Task: estimate the DFT (r2SCAN) result for an H atom (neighbours In at 1.87 Å (which has 4 O), In at 2.03 Å (5 O); nearest O at 2.34 and 2.46 Å) at interstitial H (charge -1; as H on metal; nearest metals In at 1.9 Å, In at 2.0 Å, Zn at 2.5 Å, Zn at 2.8 Å and In at 3.0 Å) in amorphous In-Zn oxide (In:Zn = 2:1) (remark: such values missed their lab check, which had only other elements; a learned potential made the glass; usually not the lowest form at this charge).
Answer: C_Q(²H) 0.034 MHz and electric-field-gradient (EFG) asymmetry η 0.72

Task: estimate the HSE06 on r2SCAN geometries result for an H atom (neighbours Ga at 1.58 Å (which has 3 O), Ga at 2.19 Å (5 O); nearest O at 2.62 and 2.66 Å) at an O vacancy holding one H (charge -1; as H on metal; the missing O was bonded to 3 Ga; nearest metals Ga at 2.0 Å, Ga at 2.2 Å, Ga at 2.2 Å, Ga at 3.4 Å and In at 3.5 Å) in amorphous In-Ga oxide (In:Ga = 1:5) (remark: such values missed their lab check, which had only other elements; a learned potential made the glass; it may ionize in a larger cell; metals trap two of the electrons, and in HSE06 such forms are almost never as stable as charge +1).
Answer: C_Q(²H) 0.083 MHz and electric-field-gradient (EFG) asymmetry η 0.09

Task: estimate the DFT (r2SCAN) result for an H atom (neighbours Zn at 1.59 Å (which has 3 O), Zn at 1.68 Å (3 O); nearest O at 2.43 and 2.61 Å) at interstitial H (charge -1; as H on metal; nearest metals Zn at 1.6 Å, Zn at 1.7 Å, Ga at 2.5 Å, Zn at 2.9 Å and Zn at 2.9 Å) in non-crystalline Ga-Zn oxide of metal composition Ga:Zn = 1:2 (remark: such values missed their lab check, which had only other elements; a learned potential made the glass; usually not the lowest form at this charge; includes a lasting rearrangement of the glass).
Answer: C_Q(²H) 0.079 MHz and electric-field-gradient (EFG) asymmetry η 0.33

Q: What does HSE06 on r2SCAN geometries give for an H atom (neighbours In at 1.75 Å (which has 6 O); nearest O at 2.49 and 2.55 Å) at interstitial H (charge -1; as H on metal; nearest metals In at 1.7 Å, Ga at 2.6 Å, In at 2.8 Å, In at 3.0 Å and In at 3.4 Å) in non-crystalline In-Ga oxide of metal composition In:Ga = 2:1 (remark: such values missed their lab check, which had only other elements; a learned potential made the glass; usually not the lowest form at this charge; includes a lasting rearrangement of the glass)?
A: The C_Q(²H) is 0.060 MHz and the electric-field-gradient (EFG) asymmetry η is 0.06.

Q: What does HSE06 on r2SCAN geometries give for an H atom (neighbours In at 1.88 Å (which has 4 O), In at 2.07 Å (5 O); nearest O at 2.60 and 2.75 Å) at an O vacancy holding one H (charge +1; as H on metal; the missing O was bonded to 4 In; nearest metals In at 2.0 Å, In at 2.2 Å, In at 2.4 Å, In at 2.6 Å and In at 3.3 Å) in non-crystalline In-Ga oxide of metal composition In:Ga = 3:1 (remark: such values missed their lab check, which had only other elements; a learned potential made the glass)?
A: The C_Q(²H) is 0.044 MHz and the electric-field-gradient (EFG) asymmetry η is 0.27.

Q: What does DFT (r2SCAN) give for an H atom (of a hydroxyl; nearest O at 0.972 and 2.31 Å; its O has Ga at 1.91 Å (which has 4 O), In at 2.34 Å (6 O)) at an O vacancy holding two H (charge +2; as one H on metal and a hydroxyl; the missing O was bonded to 2 In and 1 Ga; nearest metals In at 2.0 Å, In at 2.1 Å, Ga at 2.8 Å, Ga at 3.0 Å and Ga at 3.4 Å) in amorphous In-Ga-Zn-O (In:Ga:Zn = 3:2:1) (remark: such values missed their lab check, which had only other elements; a learned potential made the glass)?
A: The C_Q(²H) is 0.283 MHz and the electric-field-gradient (EFG) asymmetry η is 0.06.

Q: What does HSE06 on r2SCAN geometries give for an H atom (of a hydroxyl; nearest O at 0.995 and 1.69 Å; its O has Ga at 1.87 Å (which has 4 O), Ga at 2.15 Å (5 O), In at 2.34 Å (6 O)) at interstitial H (charge +1; as a hydroxyl; nearest metals Ga at 2.2 Å, Zn at 2.4 Å, Ga at 2.7 Å, In at 2.8 Å and In at 2.9 Å) in amorphous In-Ga-Zn-O (In:Ga:Zn = 1:4:1) (remark: such values missed their lab check, which had only other elements; a learned potential made the glass)?
A: The C_Q(²H) is 0.206 MHz and the electric-field-gradient (EFG) asymmetry η is 0.06.

Q: What does LAK on r2SCAN geometries give for an H atom (of a hydroxyl; nearest O at 0.970 and 2.28 Å; its O has Zn at 2.03 Å (which has 4 O), Ga at 2.04 Å (5 O), Zn at 2.15 Å (4 O)) at interstitial H (charge -1; as a hydroxyl; nearest metals Ga at 2.4 Å, Zn at 2.4 Å, Zn at 2.5 Å, Ga at 3.0 Å and Ga at 3.4 Å) in non-crystalline Ga-Zn oxide of metal composition Ga:Zn = 2:1 (remark: such values missed their lab check, which had only other elements; a learned potential made the glass; metals trap two of the electrons; includes a lasting rearrangement of the glass)?
A: The C_Q(²H) is 0.287 MHz and the electric-field-gradient (EFG) asymmetry η is 0.04.